Simulation summary

Task: estimate the DFT (r2SCAN) result for a Zn atom (bonded to 4 O; 3.35 Å from the defect) at an O vacancy (charge +2; the missing O was bonded to 1 In and 3 Zn; nearest metals In at 2.3 Å, Zn at 2.4 Å, Zn at 2.5 Å, Zn at 2.7 Å and Zn at 3.3 Å) in amorphous In-Zn-O with In:Zn = 1:2 (remark: such values missed their lab check; a learned potential made the glass).
Answer: ⁶⁷Zn quadrupole coupling C_Q (eQV_zz/h) -16.7 MHz and asymmetry parameter η of the electric field gradient tensor 0.21

Q: What does transition-state theory on r2SCAN+rVV10 give for one triplet O2 molecule in bond-switching model of amorphous SiO2 at normal density (bottleneck aperture in one simulation box, ringed by 7 Si and 7 O atoms, centered 2.36 Å from the closest atom of the empty glass, 2.48 Å O-to-O closest contact) (remark: this method missed its lab check on average over such films; the glass is a bond-switching model; the search can miss sites where the gas takes an electron or reacts; uncertain by an order of magnitude or more; this model of silica is too open, and so too permeable)?
A: The log₁₀[P/(mol m⁻¹ s⁻¹ Pa⁻¹)] (that cell, dilute gas, 25 °C) is -27.8, the log₁₀[P/(mol m⁻¹ s⁻¹ Pa⁻¹)] (that cell, dilute gas, 200 °C) is -23.2, the log₁₀[P/(mol m⁻¹ s⁻¹ Pa⁻¹)] (that cell, dilute gas, 400 °C) is -20.7 and the log₁₀[P/(mol m⁻¹ s⁻¹ Pa⁻¹)] (that cell, dilute gas, 900 °C) is -18.2.

Q: What does ωB97X-D3(BJ) give for the MoOCl2I···AlClI2 product complex formed by gas-phase ligand exchange between MoOCl3 and AlI3 (doublet spin state)?
A: The Al–Cl separation for the bond created by the reaction is 2.08 Å and the Al-Cl Mayer bond order (bond formed by the reaction) is 1.24.

Q: What does CCSD(T)//ωB97X-D3(BJ) give for electron ionization of gaseous TiO(OH)2 with neutral loss of TiO(OH) to leave OH⁺ and 2 free electrons (remark: not checked against measurements; some of this molecule's thresholds have a large triples correction)?
A: The 0 K thermochemical threshold energy is 18.45 eV.

Q: What does RPBE//rev-vdW-DF2 give for the surface reaction Ti(NH)Br(ads) → Ti(HBr)N(ads) on TiN(100) with N/Ti termination (remark: this method puts whole depositions too far uphill)?
A: The reaction energy at infinite separation of the adsorbed species is 2.84 eV.

Task: estimate the ωB97M-V//ωB97X-D3(BJ) result for the gas-phase dissociation Hdmamp⁺ → (CH3)2NCH2C(CH3)2 + OH⁺ (parent molecule: 1-dimethylamino-2-methyl-2-propanol) (remark: not checked against measurements).
Answer: D(0 K) 9.57 eV

Task: estimate the HISS result for In on As's site in CuAu-I ordered InGaAs2 [P-4m2] (net spin 1 μB at charge +1 and 0 μB at charge 0) (remark: such values missed their lab check).
Answer: classical (Franck-Condon) emission energy for radiative electron capture at charge +1 0.35 eV, vertical photoionization energy for electron emission from charge state 0 0.88 eV, vertical PL energy, valence band hole captured by the defect at q = 0 0.07 eV and vertical photoionization energy for hole emission from charge state +1 0.59 eV

Task: estimate the DFT (r2SCAN) result for H at an interstitial site in amorphous Ga-Zn oxide (Ga:Zn = 1:5 at. ratio) (150-atom supercell, sample 1) (remark: a learned potential made the glass; the activation energy is too high, to judge by measurements).
Answer: percolation barrier for migration, referenced to the deepest site, charge +1 1.35 eV

Task: estimate the hybrid DFT (HSE06) result for Hg_Al in wurtzite aluminum nitride (total spin moment of 2 μB in the +1 charge state and 1 μB in the 0 charge state) (remark: such values missed their lab check).
Answer: emission FWHM at 0 K for electron capture in charge state +1 0.42 eV

Task: estimate the rev-vdW-DF2 result for MoOBr3 adsorbed on Mo(110) precovered with 8.9 C per nm² (1.12 nm² cell) (remark: the surface itself rearranges; an adsorbed state may be short-lived; the layer has a lower arrangement that the search missed; may include a further rebuilding of the surface).
Answer: net Bader charge of the adsorbate -1.77 e, Δφ on adsorption -0.17 eV and wavenumber of the stiffest harmonic adsorbate mode 457 cm⁻¹

Task: estimate the HSE06 on r2SCAN geometries result for an O atom (bonded to 4 Zn; 3.60 Å from the defect) at an O vacancy holding two H (charge +2; as one H on metal and a hydroxyl; the missing O was bonded to 4 Zn; nearest metals Zn at 2.0 Å, Zn at 2.3 Å, Zn at 2.3 Å, Zn at 2.3 Å and Zn at 3.5 Å) in a-In–Ga–Zn–O with cation ratio In:Ga:Zn = 1:1:4 (remark: such values missed their lab check; a learned potential made the glass).
Answer: ¹⁷O quadrupolar coupling constant C_Q -2.44 MHz

Task: estimate the r2SCAN+rVV10 result for the reaction OH* + EtSH → SEt* + H2O (surface group's replacement) on hydroxylated α-Al2O3(0001) with 15.3 bridging OH/nm² (surface supercell of 1.37 nm²) (remark: the product isn't quite the equation's).
Answer: ZPE(separated products) − ZPE(separated reactants) -0.05 eV

Task: estimate the CCSD(T)//ωB97X-D3(BJ) result for the gas-phase dissociative ionization e⁻ + WH5 → WH4⁺ + H + 2 e⁻ (remark: not checked against measurements).
Answer: 0 K thermochemical threshold energy 11.27 eV

Q: What does HSE06+rVV10 on r2SCAN+rVV10 geometries give for one Na atom on defect-free freestanding single-layer 1H-WSe2 (remark: the same calculation in r2SCAN+rVV10 missed its lab check)?
A: The maximum binding energy over all sites, relative to the free atom (positive = bound) is 0.73 eV and the transition-state energy for penetration relative to the free atom is 5.35 eV.

Task: estimate the r2SCAN with half a core hole result for the mean spectrum of 32 random O atoms in amorphous InGaZnO4 generated with a cooling rate of 3 K/ps (undefected, smeared by 1 eV, with the energy correction that puts the ZnO peak at its measured position) (remark: not checked against measurements; a learned potential made the glass).
Answer: height of the only peak in the O K-edge absorption cross-section 0.97 Mb

Task: estimate the LC-ωPBE-D3(BJ)/SMD//B3LYP-D4 result for HF2⁻-induced splitting of SiF3-OSi(OH)2F (SiO2 model cluster) at its Si–O bond under aqueous conditions (associative pathway, 3 additional explicit waters, etchant concentration 1 mol/L) (remark: this method missed its lab check; the change with temperature is unreliable).
Answer: log10(k_Eyring/s⁻¹) per bond at 80 °C with 1 mol/L etchant 9.0

Task: estimate the r2SCAN+rVV10 result for a freestanding ZrO2 membrane with (101) faces and 2 cation layers, derived from the tetragonal P42/nmc polymorph (indexed with a = 3.6 Å, b = 3.6 Å, c = 5.2 Å, 4 × (O → 2 F) per 45 Å² surface cell on each side) (remark: not checked against measurements; the film left that phase as it relaxed, and what it became depends on the search; the phase may yet survive in DFT).
Answer: out-of-plane distance between metal-ion layers 1 and 2, numbered from each free surface and averaged over the two 3.720 Å

Q: What does PBEsol on r2SCAN+rVV10 geometries give for perovskite-type SrTiO3 in which barium replaces 3 of the strontium atoms in 4 formula units (lowest arrangement found, (001) film at -2% biaxial strain, space group P4mm, pseudocubic axes a ≤ b) (remark: not checked against measurements; for one orientation of the dopants)?
A: The mean Born dynamical charge of barium in the a direction is 2.76 e, the mean Born charge of barium in the b direction is 2.76 e, the average dynamical effective charge of barium in the c direction is 2.86 e, the mean Born dynamical charge of strontium in the a direction is 2.57 e, the mean Born charge of strontium in the b direction is 2.57 e and the average dynamical effective charge of strontium in the c direction is 2.68 e.

Q: What does PBE0-D3(BJ)//ωB97X-D3(BJ) give for gaseous HfO(OH)2 (name: dihydroxooxohafnium) (remark: not checked against measurements)?
A: The VIE is 10.09 eV, the ionization energy (adiabatic) is 9.01 eV, the vertical electron affinity is 1.29 eV, the adiabatic electron affinity is 1.40 eV and the VDE (anion) is 1.53 eV.

Task: estimate the rev-vdW-DF2 result for Mo-site Ru paired with a neighbouring S vacancy in free-standing ML 2H-MoS2 (remark: a lower bound, as the guest's own compounds aren't counted; not checked against measurements).
Answer: defect formation energy in the neutral charge state, Mo-rich limit, hcp Ru reference 2.89 eV and defect formation energy in the neutral charge state, S-rich limit, hcp Ru reference 1.55 eV

Q: What does rev-vdW-DF2 give for the (1 0 0) surface of ruthenium aluminide [Pm-3m, no. 221] (outer planes as cut: Ru/Al/Ru/Al at depths of 0.0/1.5/3.0/4.5 Å) (remark: not checked against measurements)?
A: The surface formation energy (at mid-range chemical potentials) is 3.98 J m⁻², the surface formation energy (Al-poor limit) is 3.79 J m⁻² and the surface formation energy (Al-rich limit) is 4.17 J m⁻².

Task: estimate the PBEsol ΔSCF on HSE06 geometries result for a C atom (bonded to 3 Si at 1.78 to 1.79 Å; 3.1 Å from the defect's centre; 0.8 Å into the 4H-SiC from the interface at the C face (000-1) of 4H-SiC) at a C dangling bond (backed by three Si) with added F (charge -2; 0.1 Å into the 4H-SiC from the interface at the C face (000-1) of 4H-SiC) in a stack of SiO2 on 4H-SiC(0001) and (000-1) (model 3) (remark: atoms' shifts narrowly missed their lab check; one small model of the interface).
Answer: C 1s BE shift vs. the same atom without the defect -3.97 eV, initial-state term of ΔEB(C 1s) relative to the same atom in the defect-free model -3.71 eV and final-state contribution to the C 1s core-level shift relative to the same atom without the defect -0.26 eV

Q: What does DFT (PBEsol) give for Co impurity at the Sigma 11 (113) symmetric tilt boundary about [1-10] in fcc Ir (one segregated atom for every 0.86 nm² of boundary) (remark: the same calculation in r2SCAN missed its lab check)?
A: The segregation energy at the most stable site, relative to a substitutional site in bulk Ir (negative = favorable segregation) is -0.11 eV.

Q: What does rev-vdW-DF2//r2SCAN+rVV10 give for the etch step *AsH + HCl(g) → Cl (on 2 Ga) + *AsH-H (HCl splitting its H-Cl bond) on GaAs(100)-(2×2), ending in As dimers with one H each (cell area 1.28 nm²) (remark: not checked against measurements)?
A: The E_ads before reaction (negative = bound) is -0.28 eV and the energy change from the separated reactants to the product is -0.69 eV.

Task: estimate the r2SCAN+rVV10//rev-vdW-DF2 result for the reaction CH3CH2C(C)(O)CHCHC* → CH3CH2C(O)CHCHC* + C* on Rh(211) (remark: not checked against measurements; the slab's lower magnetic state isn't used).
Answer: reaction energy at infinite separation of the adsorbed species -0.65 eV

Task: estimate the DFT (r2SCAN) result for S segregated at the Σ9 (221)[1-10] symmetric tilt grain boundary in fcc Ag (replacing silver 1.8 Å from the grain-boundary plane, one solute atom for every 0.76 nm²) (remark: this method missed its lab check).
Answer: energy change on moving the solute from a substitutional site in bulk Ag to the segregation site -0.12 eV

Task: estimate the PBE0-D3(BJ)//ωB97X-D3(BJ) result for the dissociative (e,2e) reaction of gas-phase GeF(OH)3 leading to neutral Ge(OH)3 and the F⁺ ion (remark: not checked against measurements).
Answer: 0 K thermochemical threshold energy 22.72 eV

Q: What does RPBE//r2SCAN+rVV10 give for initially clean Cu(110) after adsorption of 16.7 Cl atoms per nm² (cell area 0.72 nm²) (remark: a rebuilt layer, which a real surface needn't reach; r2SCAN+rVV10 missed its lab check on level shifts)?
A: The E_vac − EF is 5.42 eV and the ΔWF vs. unmodified surface is 1.12 eV.

Task: estimate the HSE06-D3(BJ)//r2SCAN+rVV10 result for the etch step (*Si)2(*SiH)Si(NH2) + HF(g) + H2O(g) → (*Si)2SiF(NH2) + *SiH2 + H2O(g) (HF breaking the Si-Si dimer bond, with H2O as the proton's relay) on Si(100)-(2×1), with one NH2 and one H on each dimer, and every NH2 on the same side of the row (1.18 nm² cell) (remark: not checked against measurements).
Answer: energy of co-adsorption of both molecules prior to reaction (exothermic negative) -1.24 eV, relative energy of the separated products (separated reactants = 0) -1.38 eV, energy of the adsorbed products relative to the separated reactants -1.76 eV and E_des of the gaseous product 0.38 eV

Q: What does r2SCAN-D4//ωB97X-D3(BJ) give for the gas-phase dissociation InH(NEtMe) → InH + NEtMe (remark: not checked against measurements)?
A: The bond dissociation energy D_0 is 1.10 eV.

Task: estimate the ωB97M-V//ωB97X-D3(BJ) result for the gas-phase dissociation MoH2F3⁺ (rearranged) → MoHF3⁺ + H (remark: not checked against measurements).
Answer: D(0 K) 2.51 eV

Task: estimate the HSE06 on r2SCAN geometries result for an O atom (bonded to 1 In, 2 Ga and 1 Zn at 1.85 to 2.62 Å) in a-In–Ga–Zn–O with cation ratio In:Ga:Zn = 2:2:1 (melt-quench model no. 6, without defects) (remark: such values missed their lab check; a learned potential made the glass).
Answer: ¹⁷O quadrupolar coupling constant C_Q -4.23 MHz